Simulation summary

When Zr2CrN (space group R-3m) is calculated with PBEsol, the elastic constant C12 is 79.09 GPa, the elastic constant C13 is 63.48 GPa, the elastic constant C33 is 205.5 GPa, the elastic constant C44 is 36.18 GPa, the largest spin moment on one atom is 1.792 μB and the Poisson's ratio (Hill average) is 0.300.